First-principles data

Task: estimate the r2SCAN+rVV10 result for the reaction Ta(NtBu)(NMe2)3 → Ta(NtBu)(NMe2)2* + NMe2* (Ta(NtBu)(NMe2)3 = (tert-butylimido)tris(dimethylamido)tantalum) at a full inhibitor layer of (dimethylamino)trimethylsilane (bound by SiMe3(NMe2) → SiC5H14N* + ½ H2; 2.0 per nm²), less one molecule per cell, on clean Mo(110) surface (1.54 nm² cell).
Answer: TS bond length of the reacting Ta–N pair 2.99 angstrom and TS bond length of the reacting N–Mo pair 2.10 angstrom